DFT results

Al1 Ru1 [Pm-3m], unsupported 0.45-nm-thick nanosheet with (100) faces, made, 3 atomic planes thick, aluminum outermost on each side / DFT-r2SCAN (remark: magnetic here, unlike the bulk, perhaps spuriously) / electronic density of states at the Fermi energy, N(E<sub>F</sub>) 0.438 states/(eV atom)
amorphous SiO<sub>2</sub> surface with an OH density of 4.1 nm⁻², reaction O-[C4H12NSi]* + WF6 → O-WF5* + [C4H12NSi]F at a full inhibitor layer of bis(dimethylamino)dimethylsilane (bound by SiMe2(NMe2)2 + H* → SiC4H12N* + C2H7N; 2.1 per nm²), less one molecule per cell,, 1.45 nm² supercell, gas pressure 10 Pa / transition-state theory on r2SCAN+rVV10 (remark: not checked against measurements; one patch of a glass that a learned potential made; the reference layer relaxed to a lower form; the slab has a lower form; with estimated vibrations) / base-10 logarithm of the Arrhenius A factor for reaction from the adsorbed precursor state in s⁻¹ at 400 °C 11.2 / base-10 logarithm of the unimolecular rate constant from the adsorbed state in s⁻¹ at 400 °C -3.3
hydroxylated rutile SnO2(110), with 4.7 terminal OH and 4.7 bridging OH per nm², band of the torsion of OH bonded to Sn (3 modes per cell), 1.3 nm² supercell / r2SCAN+rVV10 (remark: such values missed their lab check in r2SCAN+rVV10) / intensity-weighted average harmonic wavenumber 575 cm-1 / harmonic band position after H → D exchange 427 cm-1
N1 Ta1 [P-6m2], unsupported 1.17-nm-thick nanosheet with (11-20) faces, made, 8-atomic-layer film with current flowing along [0001] at 300 K / PBEsol on rescaled r2SCAN geometries (remark: not checked against measurements; functionals differ widely on its moments) / ballistic Landauer conductance per unit width at μ − E<sub>F</sub> = -0.2 eV 7.02 G₀/nm / ballistic Landauer conductance per unit width at μ − E<sub>F</sub> = -0.1 eV 7.06 G₀/nm / ballistic Landauer conductance per unit width at μ − E<sub>F</sub> = +0.1 eV 7.54 G₀/nm / ballistic Landauer conductance per unit width at μ − E<sub>F</sub> = +0.2 eV 7.39 G₀/nm
threefold-coordinated C atom with one dangling bond and three Si neighbours, near the interface between SiO<sub>2</sub> and the polar (0001) and (000-1) faces of 4H-SiC (model no. 2), 1.0 Å into the 4H-SiC from interface 2, the C face, (000-1), of 4H-SiC against SiO2, Fermi level at the VBM of 4H-SiC, against H2 molecules / DFT-r2SCAN (remark: one site in one model; not checked against measurements) / defect formation energy from the H-passivated site, charge state 0 1.98 eV / defect formation energy from the H-passivated site, charge state -1 3.20 eV
zircon-type HfSiO<sub>4</sub>, (V<sub>Hf</sub> + H<sub>i</sub>) complex, charge -3, atom: O with 1 H at 0.98 Å, 1 Si at 1.64 Å and 1 Hf at 2.25 Å, 1.0 Å from the defect / r2SCAN ΔSCF (remark: such values missed their lab check) / O 1s binding energy shift with respect to the pristine bulk 0.93 eV / O 1s initial-state CLS vs. defect-free bulk 0.27 eV / final-state relaxation contribution to the O 1s BE shift from the perfect-lattice value 0.66 eV
180° polarization domain wall on (11-20) in wurtzite-structure Al<sub>0.083</sub>Ga<sub>0.917</sub>N, a-plane (armchair) inversion domain boundary, one random occupation of 240 lattice sites / r2SCAN on r2SCAN+rVV10 geometries (remark: not checked against measurements) / σ<sub>DW</sub> 374 mJ/m² / mean E<sub>b</sub> for domain wall motion by one step, wall kept flat 324 mJ/m²
N on O's site in amorphous In2O3, mean over 4 sites with 3 In around the replaced O / DFT-HSE06 (remark: a learned potential made the glass; not checked against measurements, and a related check on crystals missed; a single hole may be bound too weakly) / (0/-1) defect level below the bottom of the conduction band -0.04 eV / (0/-1) defect level above the top of the valence band 2.09 eV
fluorosilicate glass (SiOF) with 7% F (modelled as Si36F8O68), reaction Si-O + HF → Si-F + H-O of one molecule with one Si-O bond, at one 1.63 Å bond picked as typical, with the attacked Si bonded to 4 O, and the leaving O to 2 Si at an angle of 130° to the bond / transition-state theory on r2SCAN+rVV10 (remark: not checked against measurements; the glass is a bond-switching model; may be several orders of magnitude too high; no tunnelling or back reaction) / decadic logarithm of the rate coefficient in s⁻¹ for a molecule in the site neighbouring the bond at 25 °C -2.1 / log₁₀ of the pseudo-first-order rate constant per bond in s⁻¹, in equilibrium with gas at 1 bar and 25 °C -10.7
the reaction Ru(CH3C(CH2)CC(CH2)CH3)(EtCp)* → Ru(EtCp)* + CH3C(CH2)CC(CH2)CH3* on Ru(10-11) / optB88-vdW//rev-vdW-DF2 (remark: the same calculation in rev-vdW-DF2 missed its lab check) / E<sub>a</sub> from the adsorbed reactant 0.21 eV
an O vacancy with added H near the interface of amorphous SiO2 on amorphous InGaZnO4 (model 2), 3.2 Å into the amorphous InGaZnO4 from interface 1 / DFT-HSE06 (remark: one site in one model; a nearby site is lower; a lower state of another sort isn't counted; a lower structure may be missing; the passivant doesn't stay bonded at the defect; includes a wider rearrangement of the stack; an unsure charge correction; not checked against measurements) / energy gain on capture of a free H atom (positive if bound), Fermi level at the a-InGaZnO<sub>4</sub> valence band maximum 6.94 eV / detachment energy of hydrogen as a free atom when the Fermi level lies at midgap of amorphous InGaZnO<sub>4</sub> 5.63 eV
the aqueous cleavage of the Si-O bond of Si(OSiH3)(OH)2-OSiH3 (a cluster model of SiO2) by NH3, 3 further explicit waters, etchant at 1 mol/L, associative path / r2SCAN-D4/SMD//B3LYP-D4 (remark: this method missed its lab check) / Gibbs energy of activation at 25 °C taken as the largest increase from the reactants or any preceding minimum 107.9 kJ mol⁻¹ / log10 of the reaction rate per bond in 1/s from the Eyring equation at 25 °C with 1 M etchant -6.1
amorphous Si3N4 with 4.3 NH2 and 4.3 NH per nm², reaction N-H* + MoCl5 → N-MoCl4* + HCl at a full inhibitor layer of pinacolborane (bound by HBpin + H* → BC6H12O2* + H2; 1.7 per nm²), 1.16 nm² cell / r2SCAN+rVV10 (remark: one patch of a glass that a learned potential made; the slab has a lower form) / r‡(Mo–N) for the reacting atoms 2.10 Å / shorter of the two N-H distances involved in the reaction at the transition state 1.46 Å / longer reacting N-H distance at the transition state 3.14 Å / r‡(Mo–Cl) for the reacting atoms 3.76 Å / r‡(H–Cl) for the reacting atoms 1.45 Å
α-quartz GeO2 [P3121], B on Ge's site, charge 0, spin 1/2, about C1 symmetry, nucleus: Ge with 4 O at 1.74 Å, 4.43 Å from the atom with the most spin / DFT-HSE06 (remark: the isotropic part lacks core polarization) / ⁷³Ge Fermi contact hyperfine interaction 0.79 MHz / anisotropic ⁷³Ge hyperfine coupling constant b (A∥ = a + 2b) -0.01 MHz
gaseous GeCl4(thf), thf: tetrahydrofuran / PBE0-D3(BJ) / shortest Ge-Cl bond in the coordination sphere of the central atom 2.112 Å / longest center-to-ligand Ge-Cl distance 2.123 Å / d(Ge-O), centre to ligand 3.254 Å / intrinsic atomic orbital partial charge on the central germanium 1.03 e / Bader charge of the central Ge atom 2.00 e
a-InGaZnO<sub>4</sub> cooled at a rate of 3 × 10¹² K/s, Zn atom (bonded to 4 O at 1.92 to 2.06 Å), pristine, quenched model 5 / r2SCAN with semicore states (remark: such values missed their lab check; a learned potential made the glass) / ⁶⁷Zn quadrupolar coupling constant C_Q 25.2 MHz
gas-phase ion-pair formation e⁻ + Ir(acac) → Ir⁺ + acac⁻ + e⁻, acac: acetylacetonato / r2SCAN-D4//ωB97X-D3(BJ) (remark: not checked against measurements; includes a large, rough spin-orbit shift; a ground state's spin is unsure) / thermodynamic energy threshold E<sub>thr</sub> at 0 K 9.57 eV
amorphous multicomponent oxide with In, Ga and Zn cations in a mole ratio of 10:1:1, In atom (neighbours O at 2.05, 2.15, 2.16 and 2.18 Å; H at 1.84 Å; nearest metal In at 3.21 Å; 1.84 Å from the defect) at interstitial H (charge -1; as H on metal; nearest metals In at 1.8 Å, In at 1.9 Å, Ga at 3.1 Å, Ga at 3.3 Å and In at 3.3 Å) / HSE06 ΔSCF on r2SCAN geometries (remark: not checked against measurements; a learned potential made the glass; usually not the lowest form at this charge; includes a lasting rearrangement of the glass; without the cell's charged background, about 0.2 eV higher per unit of positive charge) / In 3d core-level shift (CLS) from the mean In binding energy in the pristine film -0.17 eV
MoF<sub>5</sub>* + B* → MoF<sub>4</sub>* + BF* step on the (110) surface of Mo / harmonic transition-state theory on r2SCAN+rVV10//rev-vdW-DF2 (remark: the same calculation in rev-vdW-DF2 missed its lab check on barriers; a lower path, on which other bonds change too, may exist) / log10 of the forward rate constant in site⁻¹ s⁻¹ at 200 °C and unit coverages 0.0 / log10 of the forward rate constant in site⁻¹ s⁻¹ at 300 °C and unit coverages 2.4 / log10 of the forward rate constant in site⁻¹ s⁻¹ at 400 °C and unit coverages 4.0 / lg(k<sub>rev</sub>/s⁻¹) at 300 °C, site-normalised, unit coverages -5.1
interstitial O<sub>2</sub> molecule in a-InGaZnO of composition In:Ga:Zn = 4:2:3, charge 0, as a triplet O2 molecule, with O bonded to no metal, and O bonded to In at 2.58 Å / DFT-r2SCAN (remark: a learned potential made the glass) / oxygen–oxygen bond length 1.215 Å / highest defect-mode frequency in the harmonic, fixed-host approximation 1484 cm-1 / mean q<sub>Bader</sub> of that O -0.09 e
B-for-Si substitution at the CSL interface of B20 CoSi(001) and TiN(111) (Ti-terminated), 1 solute per 1.15 nm², 6:15 surface unit cell match, twist angle 0°, TiN strain 1.5% and -2.4% / DFT-r2SCAN (remark: not checked against measurements; an idealized interface, with no sites tried inside the TiN; the host has moments that may be an artifact; the interface was relaxed in a higher electronic state) / impurity segregation energy at the most favourable site with respect to a substitutional lattice site in bulk CoSi (negative = exothermic) -1.21 eV
amorphous HfO2 with 6.7 OH per nm², dichlorobis(cyclopentadienyl)hafnium adsorbed on a full inhibitor layer of aniline (bound by aniline + OH* → C6H6N* + H2O; 4.2 per nm²), less one molecule per cell,, 1.19 nm² cell, gas at 10 Pa / transition-state theory on ωB97M-V//r2SCAN+rVV10 (remark: not checked against measurements; one patch of a glass that a learned potential made; with estimated vibrations) / log10 θ<sub>eq</sub> of the intact molecule at 250 °C, neglecting reactions -4.1
the gas-phase dissociative electron attachment e⁻ + CH2=CHCN → C2H3⁻ + CN, parent molecule: acrylonitrile / ωB97M-V//ωB97X-D3(BJ) (remark: not checked against measurements) / thermodynamic energy threshold E<sub>thr</sub> at 0 K 5.21 eV
Mg and Hf co-doped wurtzite Al<sub>0.75</sub>Sc<sub>0.25</sub>N (4.17% and 4.17% of cation sites, respectively), σ = 0, single SQS configuration, Al<sub>32</sub>Sc<sub>12</sub>Hf<sub>2</sub>Mg<sub>2</sub>N<sub>48</sub> / r2SCAN+rVV10 / cell volume per cation 22.95 Å³ / lattice parameter ratio c/a 1.538 / average internal structural parameter u 0.3936